Calculated properties

Within HISS, an O vacancy with added F near the interface of Al2O3 on In-terminated InAs(001) (0.4 Å into the amorphous Al2O3 from interface 1, the upper cation-terminated (001) face of InAs against Al2O3) (remark: one site in one model; one charge is only metastable; includes a wider rearrangement of the stack; the same calculation in HSE06 missed its lab check) is found to have a trap energy E_T − E_V for the +1/-1 transition, with respect to the InAs valence band of 1.52 eV.

an In vacancy in the interface region of HfO2 on In-terminated InAs(001) (1.0 Å deep in InAs from its bottom cation-terminated (001) interface with HfO2 (interface 2), site with 2 As and 2 O nearest neighbors) was studied in TASK (remark: one site in one model; a metastable level in HSE06; the defect moves or rebonds away from this site; the same calculation in HSE06 missed its lab check), where its trap energy E_T − E_V for the +3/+2 transition, with respect to the InAs valence band equals 0.28 eV.